Calculated properties

[r²SCAN] wolframite-type scandium tantalate: density = 6.841 g/cc, average distance from each atom to its closest neighbor = 1.957 Å, a-axis length = 4.816 Å, unit-cell parameter b = 5.703 Å, c-axis lattice parameter = 5.125 Å, lattice angle β of the conventional cell = 91.43 °
[r²SCAN] ordered Al0.75In0.25P0.5As0.5 [No. 1]: density = 3.703 g/cc, average distance from each atom to its closest neighbor = 2.415 Å, a-axis length = 6.956 Å, unit-cell parameter b = 8.022 Å, c-axis lattice parameter = 8.023 Å, average distance d_avg from In to the 4 nearest atoms = 2.565 Å
[LDA] CsInF3 [No. 225]: density = 5.308 g/cc, average distance from each atom to its closest neighbor = 2.343 Å, a-axis length = 9.136 Å, average distance d_avg from In to the 6 nearest atoms = 2.284 Å
[PBEsol] ordered Hf0.5Zr0.25Ti1.25N [No. 38]: density = 7.759 g/cc, average distance from each atom to its closest neighbor = 2.101 Å, a-axis length = 6.198 Å, unit-cell parameter b = 6.947 Å, c-axis lattice parameter = 7.392 Å, average distance d_avg from Zr to the 3 nearest atoms = 2.226 Å